Simulation summary

When gaseous ReO2Me⁻ (anion of: methyldioxorhenium) is calculated with ωB97M-V//ωB97X-D3(BJ), the ground-state spin multiplicity (2S + 1) is 2.

We ran ωB97M-V//ωB97X-D3(BJ) on gaseous ReMe4⁺ (cation of: tetramethylrhenium) and found that its ground-state spin multiplicity (2S + 1) is 3.

We ran ωB97M-V//ωB97X-D3(BJ) on gaseous WO2(NH2)⁻ (anion of: amidodioxotungsten) and found that its ground-state spin multiplicity (2S + 1) is 1.

When gaseous Cr(acac) (name: (acetylacetonato)chromium) is calculated with ωB97M-V//ωB97X-D3(BJ), the ground-state spin multiplicity (2S + 1) is 6.